DFT results

CaIr$_{2}$In$_{7}$ in No. 139, neutral V$_{\mathrm{Ir}}$ center, simulation box of 30 atoms
functional: r²SCAN+rVV10
DOS near E$_{F}$ (about ±0.4 eV): 0.436 states/eV per atom

BaPdRhGe$_{2}$ in No. 119, neutral V$_{\mathrm{Rh}}$ center, simulation box of 25 atoms
functional: DFT (PBEsol)
DOS near E$_{F}$ (about ±0.4 eV): 0.496 states/eV per atom

Y$_{2}$Cu$_{3}$Si in No. 25
functional: DFT (PBEsol)
DOS near E$_{F}$ (about ±0.4 eV): 0.583 states/eV per atom

USbBi in P4/nmm, neutral Bi vacancy, 24-atom cell
functional: DFT (r2SCAN)
DOS near E$_{F}$ (about ±0.4 eV): 0.765 states/eV per atom
spin polarization near the Fermi level: 0.10 %
total magnetic moment per cell: 0.154 μB
largest local magnetic moment (spin contribution): 2.378 μB

YTe$_{2}$ in No. 12
functional: optPBE-vdW
DOS near E$_{F}$ (about ±0.4 eV): 0.405 states/eV per atom

SrCa$_{2}$Cu$_{2}$ in No. 127, Hf$_{\mathrm{Sr}}$ center, substitution level 1/6
functional: hybrid DFT (HSE06)
DOS near E$_{F}$ (about ±0.4 eV): 0.577 states/eV per atom

Mg$_{3}$ScNi$_{4}$ in No. 123, neutral V$_{\mathrm{Ni}}$ center (next to 8 Mg and 6 Ni), simulation box of 32 atoms
functional: DFT (r2SCAN)
remark: doubtful: the average over energy may be far from the value at the Fermi level itself, and can even change the other way
DOS near E$_{F}$ (about ±0.4 eV): 0.522 states/eV per atom

Hf$_{2}$Mo$_{3}$Si in No. 194, neutral Si$_{\mathrm{Hf}}$ center, simulation box of 36 atoms
functional: DFT (PBEsol)
DOS near E$_{F}$ (about ±0.4 eV): 0.679 states/eV per atom

HfPd2In in P4/mmm, under +1.6% of biaxial strain in the (001) plane (on the ordered crystal's own axes)
functional: DFT (r2SCAN)
DOS near E$_{F}$ (about ±0.4 eV): 0.475 states/eV per atom

TaZn$_{2}$ in No. 194
functional: hybrid DFT (HSE06)
DOS near E$_{F}$ (about ±0.4 eV): 0.414 states/eV per atom

La$_{4}$Si$_{3}$ in No. 220, neutral V$_{\mathrm{La}}$ center, simulation box of 28 atoms
functional: DFT (LDA)
DOS near E$_{F}$ (about ±0.4 eV): 0.764 states/eV per atom

BaCu$_{2}$P$_{2}$ in No. 129, neutral V$_{\mathrm{P}}$ center (4-fold site), simulation box of 30 atoms
functional: DFT (r2SCAN)
remark: doubtful: the average over energy may be far from the value at the Fermi level itself, and can even change the other way
DOS near E$_{F}$ (about ±0.4 eV): 0.350 states/eV per atom

MgY$_{2}$Zn$_{3}$ in No. 164, Ti$_{\mathrm{Y}}$ center (site 3 of 3), substitution level 1/12
functional: hybrid DFT (HSE06)
DOS near E$_{F}$ (about ±0.4 eV): 0.423 states/eV per atom

Sc$_{4}$Mn$_{4}$PbSi$_{3}$ in No. 107
functional: DFT (r2SCAN)
DOS near E$_{F}$ (about ±0.4 eV): 0.619 states/eV per atom
spin polarization near the Fermi level: -21.83 %
shear modulus (VRH average): 59.03 GPa
Young's modulus (Voigt–Reuss–Hill average): 142.7 GPa
largest local magnetic moment (spin contribution): 3.815 μB
ScMnPb–ScMnSi mixing energy (P4/nmm endmembers as reference): 60.16 meV/atom

NbTi2Si3C6 in P3m1
functional: DFT (PBEsol)
DOS near E$_{F}$ (about ±0.4 eV): 0.254 states/eV per atom

YbBi$_{2}$O$_{4}$Cl in No. 123, neutral Cl$_{\mathrm{i}}$ center, simulation box of 32 atoms
functional: DFT (r2SCAN)
remark: doubtful: the average over energy may be far from the value at the Fermi level itself, and can even change the other way
DOS near E$_{F}$ (about ±0.4 eV): 0.364 states/eV per atom

LaPdAl11 in P-1, neutral O interstitial, 26-atom cell
functional: DFT (r2SCAN)
DOS near E$_{F}$ (about ±0.4 eV): 0.359 states/eV per atom

Hf$_{3}$AlC in No. 63, S$_{\mathrm{C}}$ center, substitution level 1/6
functional: DFT (PBEsol)
DOS near E$_{F}$ (about ±0.4 eV): 0.569 states/eV per atom

In$_{3}$Ga$_{3}$N$_{4}$As$_{2}$ in No. 8
functional: vdW-DF2
DOS near E$_{F}$ (about ±0.4 eV): 0.087 states/eV per atom

VMoPt$_{4}$Si$_{6}$ in No. 6, neutral vanadium on the Pt site (site 3 of 4), simulation box of 24 atoms
functional: DFT (PBEsol)
DOS near E$_{F}$ (about ±0.4 eV): 0.378 states/eV per atom

Ba5Bi3O in Fmmm, neutral Bi vacancy (site 2 of 3), 36-atom cell
functional: DFT (PBEsol)
DOS near E$_{F}$ (about ±0.4 eV): 0.216 states/eV per atom

Ta$_{2}$CrWN$_{2}$ in No. 99
functional: DFT (LDA)
DOS near E$_{F}$ (about ±0.4 eV): 0.301 states/eV per atom

delta-Pd2Al3 in P-3m1, Fe substituting for Al (11-fold site), 1 in 18
functional: HSE12
DOS near E$_{F}$ (about ±0.4 eV): 0.214 states/eV per atom
spin polarization near the Fermi level: -4.82 %
total magnetic moment per cell: 3.962 μB
largest local magnetic moment (spin contribution): 3.706 μB

In$_{3}$AsSb$_{2}$ in No. 1, neutral Sb$_{\mathrm{In}}$ center (next to 3 As, 2 In and 1 Sb), simulation box of 36 atoms
functional: DFT (r2SCAN)
DOS near E$_{F}$ (about ±0.4 eV): 0.386 states/eV per atom

Y$_{8}$C$_{2}$Bi$_{3}$Sb in No. 38
functional: DFT (r2SCAN)
DOS near E$_{F}$ (about ±0.4 eV): 0.680 states/eV per atom
Y$_{4}$CSb$_{2}$–Y$_{4}$CBi$_{2}$ mixing energy (I4/mmm endmembers as reference): 1.041 meV/atom

La$_{2}$Ni$_{3}$IrSn$_{4}$ in No. 115
functional: DFT (r2SCAN)
DOS near E$_{F}$ (about ±0.4 eV): 0.617 states/eV per atom

LaY$_{2}$In$_{9}$ in No. 123
functional: optPBE-vdW
DOS near E$_{F}$ (about ±0.4 eV): 0.470 states/eV per atom

VCo3 in Pm-3m
functional: DFT (PBEsol)
DOS near E$_{F}$ (about ±0.4 eV): 0.995 states/eV per atom

L21 NbRu$_{2}$Al
functional: SOGGA
DOS near E$_{F}$ (about ±0.4 eV): 0.125 states/eV per atom

SnGe$_{11}$ in No. 6, Sb$_{\mathrm{Ge}}$ center (site 1 of 11), substitution level 1/44
functional: hybrid DFT (HSE06)
remark: doubtful
DOS near E$_{F}$ (about ±0.4 eV): 0.102 states/eV per atom

Sr4SbTe3 in Pm-3m, neutral Sr vacancy (next to 6 Te), 32-atom cell
functional: WC
DOS near E$_{F}$ (about ±0.4 eV): 0.807 states/eV per atom

HfZn8 in I4/mmm, neutral H interstitial, 27-atom cell
functional: hybrid DFT (HSE06)
DOS near E$_{F}$ (about ±0.4 eV): 0.282 states/eV per atom